Calculated properties

According to r²SCAN+rVV10, a free-standing (111) film of 5 cation layers cut from non-polar orthorhombic (Pbcn) ZrO2 (indexed on a 5.0 × 5.6 × 5.2 Å cell, with 1 HF taken up on each face per 48 Å² cell) (remark: not checked against measurements; the Pbcn crystal isn't quite a minimum; it may have no barrier to the lower form; sensitive to the arrangement of H; only metastable) has a magnitude of the vacuum potential step across the slab of 0.55 eV.